Computed values

Q: What does DD-PBE0 on HSE06 geometries give for C on O's site next to Sc on Zr's site in monoclinic ZrO2 (space group P21/c) (charge +1, spin 1, on the O site with 3 Zr at a mean 2.09 Å, about C1 symmetry, nucleus: Zr with 6 O at 2.04 to 2.33 Å and 1 C at 2.46 Å, 2.46 Å from the atom with the most spin) (remark: the isotropic part is numerically unsure by about 3 MHz; the isotropic part lacks core polarization)?
A: The isotropic component of the ⁹¹Zr hyperfine tensor is -27.8 MHz.